Simulation summary

Within r2SCAN, LaRh2B2N [I4/mmm, no. 139] is found to have a modulus of elasticity in shear of 86.7 GPa, a tensile modulus of 228 GPa, a Poisson's coefficient ν of 0.32, a density of 8.36 g/cm^3, a bulk modulus of elasticity of 210 GPa and a universal anisotropy of 0.36.
Within r2SCAN+U, tetravanadium heptoxide (V4O7) [P-1, no. 2] is found to have a modulus of elasticity in shear of 92.4 GPa, a tensile modulus of 243 GPa, a Poisson's coefficient ν of 0.31, a density of 4.69 g/cm^3, a bulk modulus of elasticity of 216 GPa and a universal anisotropy of 0.27.